Computed values

At the LDA level, the neutral Cu interstitial (Cu_i) in orthorhombic chromium diarsenide (CrAs2) [Pnn2] (36-atom cell, As-rich) (remark: doubtful: it includes the strain energy of another functional's geometry) shows a formation energy of 1.16 eV. According to r2SCAN, a neutral Te-on-Ge antisite in Ba2GeTe2F2 [P-4m2] (28-atom cell, from the pure elements) has a formation energy of 0.38 eV.